Simulation summary

Formula  Symmetry  Theory  Result
ScTaGeH  I4/mmm, tetragonal  PBEsol, harmonic  lowest non-acoustic phonon frequency at Γ using the PBEsol functional (negative values denote imaginary modes) 127 1/cm; PBEsol wavenumber of the highest mode at q = 0 with no LO-TO correction 875 1/cm; lowest cell-doubling zone-boundary phonon frequency from PBEsol (imaginary frequencies given as negative) -33 1/cm; PBEsol frequency of the most unstable phonon mode (negative, or 0 if no mode is unstable) -33 1/cm; highest phonon frequency calculated with PBEsol 885 1/cm
SiBr2  Cmcm  r2SCAN+rVV10  total magnetic moment per atom 0.0 μ_B/atom
NbFeSb  F$\bar{4}$3m, cubic  GGA-PBE  total magnetic moment per atom 0.0 μ_B/atom
BaPd$_2$Si$_2$  P4/nmm, tetragonal  r²SCAN  calculated E$_{gap}$ 0.0 eV